First-principles data

Hf2CoN2 in I4/mmm, (001) surface, 5.8 Å film by r2SCAN meta-GGA => net magnetic moment μ 0.18 μB/atom